Simulation summary

Crystal & Case & Method & Remark & Result \\
\hline
bare (0001) face of cobalt & reaction Ru(tmm)(CO)3 → C7H5O3Ru* + H* (by C-H scission; Ru(tmm)(CO)3 = tricarbonyl(trimethylenemethane)ruthenium) at a full inhibitor layer of butanal (bound by butanal → C4H7O* + ½ H2; 6.1 per nm²), less one molecule per cell,, 10 Pa gas pressure, 1.47 nm² cell & transition-state theory on r²SCAN+rVV10 & not checked against measurements; an unconfirmed saddle; the inhibitors move aside, over an unknown barrier; the reference layer relaxed to a lower form; the top may be a constrained point on the way into the layer; with estimated vibrations & k$_{B}$ T² d ln k/dT for the reaction from the adsorbed state at 250 °C 1.52 eV; log10(A / s⁻¹) for the reaction from the adsorbed state at 250 °C 12.2; lg(k/s⁻¹) for the reaction starting from the adsorbed state, 250 °C -2.4; log10 of the reverse rate constant in s⁻¹ at 250 °C 8.1; log10 of the reaction probability at 250 °C -17.4 \\
tungsten (110) surface with an ordered (2×1) oxygen adlayer in three-fold hollows at half-monolayer coverage & reaction C4H9S* → C4H8 + S* + H* at a full inhibitor layer of butanethiol (bound by BuSH → C4H9S* + ½ H2; 5.3 per nm²), surface cell area 1.70 nm² & transition-state theory on optB88-vdW//r²SCAN+rVV10 & r2SCAN+rVV10 missed its lab check on layers' densities and losses; a higher saddle may lie on the way; with estimated vibrations & activation energy of the forward reaction from the local Arrhenius slope at 250 °C 1.68 eV; lg(k$_{forward}$/s⁻¹) at 250 °C -2.5 \\
amorphous SiO2 with 4.1 OH per nm² & reaction O-[C5H10F3Si]* + HfCl4 → O-HfCl3* + [C5H10F3Si]Cl at a full inhibitor layer of (dimethylamino)dimethyl(3,3,3-trifluoropropyl)silane (bound by SiMe2(C2H4CF3)(NMe2) + H* → SiC5H10F3* + C2H7N; 2.1 per nm²), 1.45 nm² cell & r²SCAN+rVV10 & not checked against measurements; one patch of a glass that a learned potential made; the slab has a lower form & ΔE‡ relative to the separated reactants 1.27 eV; activation energy from the adsorbed state 1.95 eV; energy change of reaction from isolated reactants to adsorbed products -0.17 eV; ΔE$_{r}$ for non-interacting reactants going to non-interacting products 0.48 eV \\
amorphous WO3 with 4.1 OH per nm² (a model of tungsten's native oxide) & reaction [C2H5O]* + MoCl5 → Cl* + [C2H5O]MoCl4 at a full inhibitor layer of ethanol (bound by EtOH + OH* → C2H5O* + H2O; 3.4 per nm²), less one molecule per cell,, 1.46 nm² cell & HSE06-D3(BJ)//r²SCAN+rVV10 & not checked against measurements; one patch of a glass that a learned potential made & energy change of reaction from isolated reactants to adsorbed products -0.69 eV; ΔE$_{r}$ for non-interacting reactants going to non-interacting products 0.26 eV \\
hydroxylated m-HfO$_{2}$($\bar{1}$11) (2.3 terminal OH/nm², 2.3 bridging OH/nm²) & reaction Hf(NMe2)4 → Hf(NMe2)3* + NMe2* (Hf(NMe2)4 = tetrakis(dimethylamido)hafnium) at a full inhibitor layer of (dimethylamino)trimethylsilane (bound by SiMe3(NMe2) + H* → SiC3H9* + C2H7N; 3.1 per nm²), 10 Pa gas pressure, 1.31 nm² cell & transition-state theory on ωB97M-V//r²SCAN+rVV10 & not checked against measurements; from a constrained structure, not a true saddle; with estimated vibrations & lg(k/s⁻¹) for the reaction starting from the adsorbed state, 250 °C -35.2 \\
bare Ru(0001) & (cyclopentadienyl)tris(dimethylamido)hafnium adsorbed on a full inhibitor layer of 1-octanethiol (bound by OctSH → C8H17S* + ½ H2; 5.7 per nm²), less one molecule per cell,, 1.57 nm² cell, gas at 10 Pa & transition-state theory on rev-vdW-DF2//r²SCAN+rVV10 & not checked against measurements; the reference layer relaxed to a lower form; with estimated vibrations & log10(equilibrium coverage) of the molecularly adsorbed species at 250 °C, as a fraction of sites and with reactions neglected -11.0 \\
clean TiN(100) & reaction MoF6 → MoF5* + F* at a full inhibitor layer of acetic acid (bound by AcOH → C2H3O2* + ½ H2; 5.6 per nm²), 10 Pa gas pressure, 1.78 nm² cell & transition-state theory on optB88-vdW//r²SCAN+rVV10 & not checked against measurements; each molecule is taken to wait as the bound ion; from a constrained structure, not a true saddle; its electronic state is in doubt; the adsorbed precursor is ionized, so this holds only at about one per cell; the inhibitors move aside, over an unknown barrier; the top may be a constrained point on the way into the layer; with estimated vibrations & lg(k/s⁻¹) for the reaction starting from the adsorbed state, 400 °C -0.1; base-10 logarithm of the per-site forward rate in s⁻¹ at 400 °C, assuming no reverse reaction -0.4 \\
adsorbate-free (111) surface of CoSi$_{2}$ whose outermost trilayer is Si-Co-Si & tetrakis(dimethylamido)hafnium adsorbed on a full inhibitor layer of (dimethylamino)trimethylsilane (bound by SiMe3(NMe2) → SiC5H14N* + H*; 2.7 per nm²), 10 Pa gas pressure, 1.10 nm² cell & transition-state theory on optB88-vdW//r²SCAN+rVV10 & not checked against measurements; with estimated vibrations & log10(equilibrium coverage) of the molecularly adsorbed species at 250 °C, as a fraction of sites and with reactions neglected -6.6 \\
monoclinic ZrO$_{2}$($\bar{1}$11), hydroxylated (4.5 bridging OH per nm²) & MoCl5 adsorbed on a full inhibitor layer of butanal (bound by butanal + H* → C4H9O*; 3.0 per nm²), less one molecule per cell,, surface cell area 1.33 nm² & rev-vdW-DF2//r²SCAN+rVV10 & not checked against measurements & adsorption energy of the intact molecule, negative when bound -1.32 eV \\
bare (111) face of iridium & reaction Hf(NMe2)4 → C8H23HfN4* + H* (by C-H scission; Hf(NMe2)4 = tetrakis(dimethylamido)hafnium), 10 Pa gas pressure, 1.02 nm² cell & transition-state theory on rev-vdW-DF2//r²SCAN+rVV10 & this method missed its lab check on sticking probabilities; assumes that the H is carried off; crowded by its periodic images & common logarithm of the net per-site reaction rate in s⁻¹ at 150 °C, competition from other reactions ignored 3.9; common logarithm of the net per-site reaction rate in s⁻¹ at 250 °C, competition from other reactions ignored 4.1; common logarithm of the net per-site reaction rate in s⁻¹ at 350 °C, competition from other reactions ignored 4.0; common logarithm of the net per-site reaction rate in s⁻¹ at 450 °C, competition from other reactions ignored 4.0 \\
amorphous Si3N4 with 4.3 NH2 and 4.3 NH per nm² & reaction Ru(tmm)(CO)3 → Ru(tmm)(CO)2* + CO (Ru(tmm)(CO)3 = tricarbonyl(trimethylenemethane)ruthenium) at a full inhibitor layer of phenol (bound by phenol → C6H5O* + H*; 1.7 per nm²), less one molecule per cell,, 1.16 nm² cell, gas at 10 Pa & transition-state theory on ωB97M-V//r²SCAN+rVV10 & not checked against measurements; its edge-sharing tetrahedra may be unusually reactive; one patch of a glass that a learned potential made; the slab has a lower form; with estimated vibrations & activation energy from the local Arrhenius slope for gaseous product desorption at 250 °C 0.16 eV; base-10 logarithm of the product desorption rate constant in s⁻¹ at 250 °C 12.7 \\
NH$_{2}$/H-terminated Si(100)-(2×1) (one of each per dimer, all NH$_{2}$ on the same side of the dimer row) & reaction Si-H* + RuCp2 → Si-Ru(C5H5)* + CpH (RuCp2 = bis(cyclopentadienyl)ruthenium), 10 Pa gas pressure, 1.18 nm² cell & transition-state theory on rev-vdW-DF2//r²SCAN+rVV10 & this method missed its lab check on sticking probabilities & common logarithm of the net per-site reaction rate in s⁻¹ at 150 °C, competition from other reactions ignored -18.0; common logarithm of the net per-site reaction rate in s⁻¹ at 250 °C, competition from other reactions ignored -14.4; common logarithm of the net per-site reaction rate in s⁻¹ at 350 °C, competition from other reactions ignored -11.9; common logarithm of the net per-site reaction rate in s⁻¹ at 450 °C, competition from other reactions ignored -10.1 \\
model native oxide of Mo: a-MoO$_{3}$, 4.1 OH nm⁻² & reaction C4H10O3P* + H2O → BuPO3H2 + OH* at a full inhibitor layer of butylphosphonic acid (bound by BuPO3H2 + OH* → PC4H10O3* + H2O; 3.4 per nm²), 10 Pa gas pressure, 1.46 nm² cell & transition-state theory on optB88-vdW//r²SCAN+rVV10 & r2SCAN+rVV10 missed its lab check on layers' densities and losses; from a constrained structure, not a true saddle; one patch of a glass that a learned potential made; with estimated vibrations & common logarithm of the net per-site reaction rate in s⁻¹ at 150 °C, competition from other reactions ignored -8.0; common logarithm of the net per-site reaction rate in s⁻¹ at 250 °C, competition from other reactions ignored -5.8; common logarithm of the net per-site reaction rate in s⁻¹ at 350 °C, competition from other reactions ignored -4.4; common logarithm of the net per-site reaction rate in s⁻¹ at 450 °C, competition from other reactions ignored -3.3 \\
bare (110) face of molybdenum & reaction C11H19O2* + H2 → Hthd + H* at a full inhibitor layer of 2,2,6,6-tetramethyl-3,5-heptanedione (enol) (bound by Hthd → C11H19O2* + ½ H2; 1.3 per nm²), 10 Pa gas pressure, 1.54 nm² cell & transition-state theory on rev-vdW-DF2//r²SCAN+rVV10 & r2SCAN+rVV10 missed its lab check on layers' densities and losses; a bond of the adsorbed molecule is much longer than in the gas; a higher saddle may lie on the way & k$_{B}$ T² d ln k/dT for the reaction from the adsorbed state at 250 °C 1.03 eV; lg(k/s⁻¹) for the reaction starting from the adsorbed state, 250 °C 2.4 \\
bare (111) face of copper & reaction [C6H6N]* + Ru(dmpd)2 → dmpd* + [C6H6N]Ru(dmpd) (Ru(dmpd)2 = bis(2,4-dimethylpentadienyl)ruthenium) at a full inhibitor layer of aniline (bound by aniline → C6H6N* + ½ H2; 5.4 per nm²), less one molecule per cell,, surface cell area 1.48 nm² & rev-vdW-DF2//r²SCAN+rVV10 & not checked against measurements; a surface atom is drawn up, over an unknown barrier & ΔE$_{r}$ for non-interacting reactants going to non-interacting products 3.30 eV \\
a-Al$_{2}$O$_{3}$ with an OH site density of 7.2 sites/nm² & reaction ZnEt2 → ZnEt* + Et* (ZnEt2 = diethylzinc), surface cell area 1.11 nm² & rev-vdW-DF2//r²SCAN+rVV10 & r2SCAN+rVV10 missed its lab check on barriers; an approximate top, which may be no true saddle; one patch of a glass that a learned potential made; other bonds change too; the slab has a lower form & activation energy from the adsorbed state 1.12 eV; ΔE‡ relative to the separated reactants 0.27 eV \\
wurtzite CoO(0001) with 5.7 bridging OH per nm² (a model of cobalt's native oxide), carrying the product of O-H* + Mo(NMe2)4 → O-Mo(NMe2)3* + HNMe2 & H2 adsorbed, 10 Pa gas pressure, 1.40 nm² cell & transition-state theory on HSE06-D3(BJ)//r²SCAN+rVV10 & not checked against measurements; the precursor's own reaction is doubtful; the reference surface relaxed to a lower form & log10(equilibrium coverage) of the molecularly adsorbed species at 250 °C, as a fraction of sites and with reactions neglected -7.8 \\
hexagonal-phase La$_{2}$O$_{3}$(0001) hydroxylated to 10.0 OH groups/nm² & MoO2Cl2 adsorbed, 10 Pa gas pressure, 1.20 nm² cell & transition-state theory on rev-vdW-DF2//r²SCAN+rVV10 & not checked against measurements; includes a surface proton's move; the slab has a lower form; the surface has many forms, and lower ones may exist & log10(equilibrium coverage) of the molecularly adsorbed species at 250 °C, as a fraction of sites and with reactions neglected 0.0 \\
clean (100) surface of Si$_{0.5}$Ge$_{0.5}$ with p(2×2) ordering of buckled dimers & reaction Si3H8 → SiH(SiH3)2* + H*, surface cell area 1.22 nm² & r²SCAN+rVV10 & one random arrangement of the alloy & d$_{TS}$(Si–Ge) of the bond formed in the reaction 2.90 angstrom; d$_{TS}$(H–Si) of the bond formed in the reaction 1.63 angstrom; Si–H separation at the saddle point for the bond that breaks 1.70 angstrom; lower bound on the magnitude of the imaginary vibrational frequency at the transition state 103 cm^-1; zero-point energy correction to the transition-state energy relative to the separated reactants -0.03 eV \\
bare (111) face of platinum & MoCl5 adsorbed on a full inhibitor layer of pyridine (bound by pyridine → C5H4N* + ½ H2; 4.2 per nm²), surface cell area 1.67 nm² & transition-state theory on rev-vdW-DF2//r²SCAN+rVV10 & not checked against measurements; each molecule is taken to wait as the bound ion; the adsorbed precursor is ionized, so this holds only at about one per cell; with estimated vibrations & E$_{a}$(molecular desorption, 400 °C) in the Arrhenius rate law 1.71 eV; 250 °C rate constant for desorption as the intact molecule, as log10(k/s⁻¹) 0.4; 400 °C rate constant for desorption as the intact molecule, as log10(k/s⁻¹) 4.1; 550 °C rate constant for desorption as the intact molecule, as log10(k/s⁻¹) 6.4 \\